{"compound": "amorphous SiO2 film on amorphous InGaZnO4", "system": "In atom (bonded to 6 O at 2.11 to 2.26 Å; 2.5 Å from the defect's centre; 6.5 Å into the amorphous InGaZnO4 from the interface) at an O vacancy with added H (charge +3; 6.3 Å into the amorphous InGaZnO4 from the interface) in a stack", "method": "PBEsol ΔSCF on HSE06 geometries", "remark": "atoms' shifts narrowly missed their lab check; one small model of the interface; includes a wider rearrangement of the stack; atoms move off their sites; the passivant doesn't stay bonded at the defect", "In 3d core-level shift with respect to the mean binding energy in the interior of a-InGaZnO4 without the defect [eV]": 0.76, "initial-state contribution to the In 3d core-level shift relative to the mean line position inside defect-free amorphous InGaZnO4 [eV]": 0.77, "final-state contribution to the In 3d core-level shift relative to the mean line inside defect-free amorphous InGaZnO4 [eV]": -0.01}
{"compound": "amorphous SiO2 with 4.1 OH/nm²", "system": "reaction [C2H3O2]* + HfI4 → I* + [C2H3O2]HfI3 at a full inhibitor layer of acetic acid (bound by AcOH + OH* → C2H3O2* + H2O; 3.4 per nm²), 1.45 nm² supercell, gas pressure 10 Pa", "method": "transition-state theory on r2SCAN+rVV10", "remark": "not checked against measurements; one patch of a glass that a learned potential made; the slab has a lower form; with estimated vibrations", "log₁₀ of the net reaction rate per surface site (s⁻¹) at 150 °C, side reactions ignored": -11.2, "log₁₀ of the net reaction rate per surface site (s⁻¹) at 250 °C, side reactions ignored": -6.8, "log₁₀ of the net reaction rate per surface site (s⁻¹) at 350 °C, side reactions ignored": -5.4}
{"compound": "AlN(0001), with OH on three in four of the top Al atoms and H2O on the rest", "system": "etch step *Al + *OH + HF(g) + NH3(g) → *Al-F + H2O(g) + NH3(g) (HF turning OH into H2O, with NH3 as the proton's relay), 1.00 nm² cell", "method": "HSE06-D3(BJ)//r2SCAN+rVV10", "remark": "one edge is a state of the slab's back; other bonds change too; the polar slab has an unscreened field; the surface is metastable, as it has a lower form", "calculated electronic gap of the thin product slab (surface states included, no gas-phase products present) [eV]": 3.95, "slab HOMO energy vs. vacuum after reaction, with any gas-phase product removed [eV]": -7.57, "vacuum-referenced energy of the slab's lowest unoccupied state after reaction and desorption of any volatile product [eV]": -3.62}
{"compound": "gas-phase abstraction Nb((CH3)3CN)(N(CH3)2)3 + H → Nb(CH3C(CH2)(CH3)N)(N(CH3)2)3 + H2", "method": "transition-state theory with Eckart tunneling on PW6B95-D3(BJ)//ωB97X-D3(BJ)", "remark": "not checked against measurements", "base-10 logarithm of the limiting high-pressure rate constant k∞ in cm³ molecule⁻¹ s⁻¹ at 100 °C": -14.9, "base-10 logarithm of the limiting high-pressure rate constant k∞ in cm³ molecule⁻¹ s⁻¹ at 200 °C": -13.9, "base-10 logarithm of the limiting high-pressure rate constant k∞ in cm³ molecule⁻¹ s⁻¹ at 300 °C": -13.3, "base-10 logarithm of the limiting high-pressure rate constant k∞ in cm³ molecule⁻¹ s⁻¹ at 400 °C": -12.8}
{"compound": "aqueous cleavage of the Si-O bond of Si(OSi(OH)3)(OH)2-OSi(OH)3 (a cluster model of SiO2) by H3PO4", "system": "3 extra explicit H2O, [etchant] = 1 M, associative pathway", "method": "r2SCAN-D4/SMD//B3LYP-D4", "remark": "this method missed its lab check; the change with temperature is unreliable", "base-10 logarithm of the per-bond Eyring rate in s⁻¹ at 80 °C and an etchant concentration of 1 mol L⁻¹": 2.8, "base-10 logarithm of the per-bond Eyring rate in s⁻¹ at 160 °C and an etchant concentration of 1 mol L⁻¹": 2.4}
{"compound": "gaseous ZnCl2(NHMe2)", "system": "name: dichloro(dimethylamine)zinc", "method": "ωB97X-D3(BJ)", "ZPE [eV]": 2.678}
{"compound": "otherwise unpassivated Si(001)-2×1 surface", "system": "band of the Si-H stretch of SiH bonded to three Si (one mode per cell) at the reacting site before the step Cl* + H* → HCl(g) (at the two atoms of one dimer (Si-Cl and Si-H)), A_cell = 2.4 nm²", "method": "PBEsol", "remark": "not checked against measurements; rough, from few k-points", "integrated IR absorption intensity per cell, summed over both in-plane polarisations [km/mol]": 18}
{"compound": "amorphous In-Ga oxide (In:Ga = 1:2)", "system": "O atom (bonded to 2 In and 2 Ga at 1.86 to 2.36 Å), defect-free, quenched sample 1", "method": "LAK on r2SCAN geometries", "remark": "such values missed their lab check; a learned potential made the glass", "C_Q(¹⁷O) [MHz]": -1.83}
{"compound": "aluminium", "space_group": "Fm-3m", "system": "Ta substituting for Al at the (111) coherent twin boundary, with respect to the same site in the bulk", "method": "RPBE on rescaled r2SCAN geometries (VASP)", "remark": "not checked against measurements; the reference site may not be converged", "E_site at d = 0.0 Å from the fault center (hexagonal layer) [eV]": -0.056, "site energy ΔE in a cubic (ABC) stacking environment, 2.3 Å from the central plane of the planar defect [eV]": 0.150}
{"compound": "IGZO", "space_group": "R3m", "system": "interstitial fluorine atom (F_i)", "method": "r2SCAN with HSE06 band edges + a polaron self-interaction correction", "remark": "a lower state may be missing; the host's gap may be too narrow", "(−1/0) level relative to the valence band maximum [eV]": 1.04, "(−1/0) level's depth below the conduction band minimum [eV]": 1.99}
{"compound": "Rh", "space_group": "Fm-3m", "system": "Zr on Rh's site", "method": "PBEsol + defect scattering theory", "specific residual resistivity (dilute limit) [μΩ cm per at.%]": 2.65}
{"compound": "reaction SiN(CH3)2* → N(CH3)2* + Si* on Si-terminated HfSi(210) (axes b < c < a)", "method": "harmonic transition-state theory on optB88-vdW//rev-vdW-DF2", "remark": "the same calculation in rev-vdW-DF2 missed its lab check on barriers", "log10 of the rate constant of the forward reaction in s⁻¹ at 200 °C": 5.1, "log10 of the rate constant of the forward reaction in s⁻¹ at 300 °C": 6.6, "log10 of the rate constant of the forward reaction in s⁻¹ at 400 °C": 7.7, "log10 of the backward rate constant in site⁻¹ s⁻¹ at 300 °C and unit coverages": 7.8}
{"compound": "the gas-phase dissociation Hf(vinyl)Cl3 → HfCl3 + C2H3", "method": "r2SCAN-D4//ωB97X-D3(BJ)", "remark": "not checked against measurements", "D_0 [eV]": 3.53}
{"compound": "perovskite CaTiO3 with 4 La for Ca and 4 Ga for Ti in 8 formula units", "system": "one quasi-random cell, stress-free, space group P1, pseudocubic axes a ≤ b ≤ c", "method": "PBEsol", "remark": "not checked against measurements; the perovskite cell's tilts and polarity may come from its cation order; the cell is polar, so this may be a frozen ferroelectric's response; includes local shifts around the defects", "ionic polarization P_ion (nominal charges) [μC/cm2]": 1.5}
{"compound": "hexagonal gallium(III) nitride", "system": "hydrogen–lithium defect pair (H_i–Li_Ga), N↑ − N↓ equivalent to 1 μB at q = 0 and 0 μB at q = -1", "method": "DD-r2SCAN", "remark": "from an extrapolated curve; such values missed their lab check", "energy released on relaxing charge state 0 from the equilibrium geometry of charge state -1 to its own [eV]": 0.57, "Huang–Rhys S of the final charge state 0 after a vertical transition at the geometry of charge state -1": 14}
{"compound": "HfSiO4", "space_group": "I41/amd", "system": "F migration by the vacancy mechanism, path: the lowest for long-range travel, on O's site, paired with a vacancy of O, charge +1", "method": "r2SCAN", "remark": "a rival form or path lies close; not checked against measurements", "migration volume ΔVm = ∂Em/∂P [Å3]": 0.1, "biaxial strain sensitivity of the activation energy for migration, (001) plane, tension positive [meV/%]": -17, "minimum strain derivative of the migration barrier over orientations, uniaxial stress along [100] (tensile strain positive) [meV/%]": -22, "largest (most positive) strain coefficient of the migration energy among orientations, under uniaxial tension along [100] [meV/%]": 6}
{"compound": "Pca2₁ HfO2 with Zr on 25% of cation sites, the dopants filling neighbouring cation planes one after another along b", "system": "unclamped Hf24Zr8O64 supercell, homogeneous polarization inversion via centrosymmetric Pbcm, O shifting across the cation planes", "method": "r2SCAN", "remark": "not checked against measurements", "ferroelectric switching energy barrier [meV per formula unit]": 172.1, "ΔE(reversed − initial), same dopant site occupancy [meV per formula unit]": -0.1, "½ΔP on switching, c-axis component [μC/cm2]": 68.8}
{"compound": "a free-standing (001) film of 4 cation layers cut from polar orthorhombic (Pca21) Hf0.5Zr0.5O2", "system": "polar axis c, Hf and Zr in alternate planes, with 1 × (OH⁻ added on the positive face and H⁺ added on the negative face) per 26 Å² cell", "method": "HSE06 on r2SCAN+rVV10 geometries", "remark": "this method missed its lab check; sensitive to the arrangement of H; the k-mesh can miss a band edge", "bulk-based ionization potential (IP) of the positive polar face [eV]": 7.67, "depth of the bulk valence band maximum below the vacuum level of the negative polar face [eV]": 7.61}
{"compound": "aqueous conversion of [Ge(C3H4O3)(OH)2(H2O)] (trigonal bipyramidal, singlet, ligand bound by 1 alcohol O and 1 carboxyl O) to [Ge(C3H5O3)(OH)3] (tetrahedral, singlet, ligand bound by 1 alcohol O, protonated at carboxyl O)", "system": "balanced by liquid water; ligand, in any protonation state: L-lactate", "method": "LC-ωPBE-D3(BJ)/SMD//B3LYP-D4 with no outer waters", "remark": "not checked against measurements", "standard Gibbs energy change at 25 °C [kJ/mol]": 7.0}
{"compound": "the aqueous cleavage of the Si-O bond of Si(CH3)(OH)2-OSiH3 (a cluster model of a low-k organosilicate) by H2SO4", "system": "3 further explicit waters, etchant at 1 mol/L, its parts already together, associative path", "method": "r2SCAN-D4/SMD//B3LYP-D4", "remark": "this method missed its lab check", "Δ‡G at 25 °C (greatest increase from the reactants or any preceding local minimum) [kJ/mol]": 78.3, "common logarithm of the transition-state theory (TST) rate per bond per second with 1 molar pre-associated etchant at 25 °C": -0.9}
{"compound": "monoclinic hafnium dioxide", "system": "niobium dopant on a hafnium site (Nb_Hf), charge state +1, free-carrier scattering neglected, defect concentration 1 × 10²⁰ cm⁻³, directionally averaged", "method": "r2SCAN + T-matrix and Boltzmann transport", "remark": "this method missed its lab check on dopants that give free carriers; the defect's scattering is probably a little low; the host's anharmonic force constants fit less well than usual", "phonon thermal conductivity at 300 K with defect-induced force-constant changes but no mass difference [W m⁻¹ K⁻¹]": 12.7}
{"compound": "gaseous AlCl(OSiH3)", "system": "name: chloro(siloxo)aluminium", "method": "binary-encounter-Bethe (BEB) theory on Hartree-Fock orbitals with an ωB97M-V threshold", "remark": "not checked against measurements", "total ionization cross section at an incident electron energy of 10 eV [Å²]": 0.233, "total ionization cross section at an incident electron energy of 12 eV [Å²]": 0.519, "total ionization cross section at an incident electron energy of 15 eV [Å²]": 1.73, "total ionization cross section at an incident electron energy of 20 eV [Å²]": 4.44, "total ionization cross section at an incident electron energy of 30 eV [Å²]": 8.06, "total ionization cross section at an incident electron energy of 50 eV [Å²]": 10.7}
{"compound": "Ga2O3 in the amorphous phase", "system": "O atom (bonded to 3 Ga at 1.84 to 1.96 Å), undefected host, quenched structure no. 4", "method": "HSE06 on r2SCAN geometries", "remark": "such values missed their lab check; a learned potential made the glass", "C_Q(¹⁷O) [MHz]": 5.90}
{"compound": "zinc blende AlN doped with 8.33% In on the cation sites", "system": "zero pressure, one Al44In4N48 SQS", "method": "r2SCAN+rVV10", "remark": "not checked against measurements", "energy relative to the wurtzite-type (B4) structure [meV per formula unit]": 39.9}
{"compound": "one N atom replacing one O atom in amorphous In-Ga-Zn oxide (In:Ga:Zn atomic ratio 1:3:2)", "system": "on the oxygen site formerly bound to gallium at 1.84 and 2.01 Å and to zinc at 1.98 and 2.16 Å", "method": "r2SCAN", "remark": "a learned potential made the glass; not checked against measurements, and a related check on crystals missed; a single hole may be bound too weakly; one site in one model", "(0/+1) level's depth below the conduction band minimum [eV]": 0.62, "(−1/0) level's depth below the conduction band minimum [eV]": 1.06, "(0/+1) level relative to the valence band maximum [eV]": 1.09, "(−1/0) level relative to the valence band maximum [eV]": 0.65}
{"compound": "amorphous In-Ga oxide (In:Ga = 3:1)", "system": "O atom (bonded to 2 In and 1 Ga at 1.92 to 2.11 Å), defect-free, quenched sample 4", "method": "r2SCAN with semicore states", "remark": "such values missed their lab check; a learned potential made the glass", "C_Q(¹⁷O) [MHz]": 4.54}
{"compound": "benzotriazole adsorbed on fluorinated α-Al2O3(0001), with 15.3 bridging F per nm²", "system": "coverage 0.73 per nm², intact", "method": "HSE06-D3//r2SCAN+rVV10", "remark": "not checked against measurements", "adsorbate binding energy Eb (more negative = stronger binding) [eV]": -0.61}
{"compound": "the gas-phase dissociation SbO2Cl⁻ → SbOCl + O⁻", "method": "ωB97M-V//ωB97X-D3(BJ)", "remark": "not checked against measurements", "D(0 K) [eV]": 4.08}
{"compound": "3-monolayer-thick MoS2 film stacked as AbA CaC AbA", "system": "sites labeled bottom to top, uppercase for anions and lowercase for cations", "method": "r2SCAN+rVV10", "remark": "not checked against measurements", "calculated VBM–CBM gap [eV]": 1.18}
{"compound": "gaseous Ge(NH2)", "system": "name: amidogermanium", "method": "ωB97M-V without VV10//ωB97X-D3(BJ)", "remark": "not checked against measurements", "static isotropic electronic polarizability α_iso [Å3]": 7.37}
{"compound": "zinc-blende SiGe", "system": "interstitial zirconium atom (Zr_i), atomically ordered alloy, minimum-energy site along the migration pathway", "method": "HSE06", "remark": "not checked against measurements", "elastic dipole P at charge +1, Fermi level at the valence band maximum, with Pij = P δij (positive for expansion of the host) [eV]": 9.7}
{"compound": "an adatom of Bi on free-standing monolayer 1T-ZrSe2", "method": "rev-vdW-DF2", "stable defect charge q (EF = midgap) [e]": 1}